At the r2SCAN level, GaN (wurtzite), Li content 12.5% and Hf content 25% of cation sites (no applied stress, one quasirandom Ga30Hf12Li6N48 supercell, lowest-energy route found for polarity inversion of 48 f.u., path unconstrained) (remark: not checked against measurements) shows a polarization reversal barrier of 64.8 meV per formula unit. According to r²SCAN on r²SCAN+rVV10 geometries, a surface O atom (bonded to H and Ta, and to Ta of the adsorbate; 2.2 Å below the adsorbate-free surface's top heavy atom) beside the adsorbed product of the step O-H* + Ta(NtBu)(NEt2)3 → O-Ta(NtBu)(NEt2)2* + HNEt2 on amorphous Ta2O5 bearing 4.7 OH groups per square nanometer (θ = 0.79 nm⁻²) (remark: one small patch, and a learned potential made the glass; the surface is metastable, as it has a lower form; the product may have lower forms) has a ground-state Bader charge of O of -1.32 e and a Bader atomic charge q(O) in the core-hole final state, hole charge counted of -0.85 e. According to LAK on r²SCAN geometries, Zn2SnO4 (P4122) with Ce replacing 12.5% of the Zn atoms, i.e. 3.1×10²¹ Ce atoms per cm³ (periodic supercell, dopant charge state q = 0, site next to 4 O, undoped r2SCAN cell parameters, SOC not included) (remark: not checked against measurements) has a VBM energy of the doped crystal relative to the pristine VBM, after alignment at the host cores of -0.109 eV, a spectral weight retained by the valence band edge of 84 %, a Ce-projected weight of the valence-band edge of 0.5 %, an exchange splitting of the valence band maximum (minority minus majority spin) of 0.000 eV, a shift of the conduction band minimum on doping, referenced to the host atomic cores of 0.088 eV and a Bloch character retained by the conduction band edge of 84 %. At the HSE06 level, a regular Si atom (as a self-trapping site) near the interface of HfO2/SiO2 on Si0.75Ge0.25(001) strained to Si (2.4 Å into the amorphous SiO2 from interface 4, the lower (001) face of Si0.75Ge0.25 against SiO2, at a site bonded to 4 O) (remark: one site in one model; shallow levels aren't counted) shows a defect charge q stable over the whole Si0.75Ge0.25 bandgap of 0.00 e. At the r²SCAN+rVV10 level, a Pbcn Hf0.5Zr0.5O2 (111) slab in vacuum (5 cation layers) (indexed with a = 4.9 Å, b = 5.7 Å, c = 5.2 Å, alternating Hf/Zr layers, coverage of 1 HF per 48 Å² surface cell on each side) (remark: the same calculation in HSE06 missed its lab check; it may have no barrier to the lower form; sensitive to the arrangement of H; only metastable; the k-mesh can miss a band edge) shows an E_vac − E_VBM(bulk) on the side with the higher vacuum level of 8.05 eV and an ionisation energy I from bulk Ev at the face with lower E_vac of 7.95 eV. At the r²SCAN+rVV10 on rev-vdW-DF2 geometries level, an ordered monolayer of the alkyne C14H26 (R-C≡CH → RCC* + ½ H2, R = dodecyl) on unmodified silver (111) (4.63 molecules/nm², 1 per cell) (remark: not checked against measurements) shows an average reaction energy per adsorbate (uncoated surface and gas as reference, negative = favourable) of -1.20 eV and a bare-surface work function Φ0 of 4.53 eV. According to r²SCAN with HSE06 band edges, the palladium interstitial in PZT 50/50 [R3m, no. 160] (remark: a further charge may be stable; a lower state may be missing) has a max. stable charge state q of 4 e and a lowest charge state that is stable of 0.00 e. At the r²SCAN+rVV10 level, SiF4 on GaN(0001) where each top Ga atom carries either NH2 (three in four) or NH3 (one in four) (non-dissociative adsorption, θ = 0.95 nm⁻²) (remark: the slab has an unscreened polarization field) shows a nearest nonbonded approach of adsorbate Si to surface N of 3.14 Å and a largest change in Si–F bond distance upon adsorption of 0.005 Å.